Calculated properties

| Formula | Case | Theory | Remark | Result |
|---|---|---|---|---|
| amorphous In-Zn-O with In:Zn = 1:5 | Zn atom (bonded to 4 O; 2.57 Å from the defect) at interstitial H (charge +1; as a hydroxyl; nearest metals Zn at 2.4 Å, Zn at 2.6 Å, Zn at 2.6 Å, Zn at 2.8 Å and Zn at 2.9 Å) | r²SCAN | such values missed their lab check; a learned potential made the glass; includes a lasting rearrangement of the glass | ⁶⁷Zn quadrupolar coupling constant C_Q -8.6 MHz; asymmetry parameter η of the electric field gradient tensor 0.87 |
| amorphous Ga-Zn oxide (Ga:Zn = 1:2) | Zn atom (bonded to 4 O; 1.92 Å from the defect) at an O vacancy (charge +2; the missing O was bonded to 4 Zn; nearest metals Zn at 1.9 Å, Zn at 2.1 Å, Zn at 2.4 Å, Zn at 3.0 Å and Zn at 3.3 Å) | HSE06 on r²SCAN geometries | such values missed their lab check; a learned potential made the glass | ⁶⁷Zn quadrupolar coupling constant C_Q 29.9 MHz |
| amorphous Ga-Zn-O with Ga:Zn = 1:1 | Zn atom (bonded to 4 O at 1.94 to 2.05 Å), non-defective cell, melt-quench realization 7 | r²SCAN with semicore states | such values missed their lab check; a learned potential made the glass | ⁶⁷Zn quadrupolar coupling constant C_Q 22.9 MHz |
| amorphous Ga-Zn oxide (Ga:Zn = 2:1) | Zn atom (bonded to 4 O; 3.81 Å from the defect) at an O vacancy (charge 0; the missing O was bonded to 3 Ga; nearest metals Ga at 1.3 Å, Ga at 1.8 Å, Ga at 2.9 Å, Zn at 3.4 Å and Ga at 3.5 Å) | LAK on r²SCAN geometries | such values missed their lab check; a learned potential made the glass; includes a lasting rearrangement of the glass | ⁶⁷Zn quadrupolar coupling constant C_Q -16.7 MHz |